Calculated properties

formula	space group	case	method	remark	ε(0)	experiment
InAl3P4	Pmm2	-	r²SCAN	-	10	-
R-Nb2O5	C2/m	uniaxially strained by -2% along [001]	PBEsol	-	53	unstrained Nb2O5 (amorphous): static permittivity 41.4 (ac value)
CsHF	C2/m	-	PBEsol	-	7	-
Ga3AlP4	I-42m	-	r²SCAN	-	11	-
RbAg2AuS2	C2/m	-0.8% biaxial strain parallel to (010)	PBEsol	-	9	-
SrCa4CdSe6	C2/m	-1.2% biaxial strain parallel to (010)	r²SCAN	-	15	-
Ag2MgI4	P-42m	-	PBEsol	-	6	-
Li2CuGaF6	C2/m	-	r²SCAN+D4	-	14	-
YScV2O8	I-4	+1.5% biaxial strain in the (001) plane	r²SCAN	-	24	-
RbN3	R-3m	-	PBEsol	-	5	-
Mg2CdO3	Immm	-	r²SCAN	-	18	-
CsY2TlSe4	P-6m2	uniaxially strained by -1% along [0001]	PBEsol	-	15	-
CaMoO4	P2/c	-	PBEsol	doubtful: it relaxed to a cell whose proportions differ from the given one's by over 8%	14	CaMoO4 (I41/a): static permittivity 10.79
LaLuCu2O2Se2	P4mm	uniaxially strained by -0.8% along [100]	r²SCAN+D4	-	20	-
SrSiNb2O8	C2/m	-	PBEsol	-	11	-
Na2LiTaSSe3	Cm	-	r²SCAN	-	3	-